Calculated properties

Formula & System & Theory & Remark & (+3/+2) charge transition level above the a-In2O3 VBM [eV] & (+3/+1) charge transition level above the a-In2O3 VBM [eV] \\
\hline
V_O–H complex near the a-HfO2/a-In2O3 interface & a-In2O3 side of interface 1, d = 0.6 Å & DFT-r2SCAN & one site in one model; one charge is only metastable; the glass itself may hold the carrier; the passivant doesn't stay bonded at the defect; includes a wider rearrangement of the stack; the same calculation in HSE06 missed its lab check & 1.60 & 1.22 \\